First-principles data

1. IrF4 in Fdd2: r²SCAN V/N 12.8 Å3/atom
2. Sc2HfWOs2 in P4/mmm: r²SCAN net magnetic moment μ 0.00 μB per atom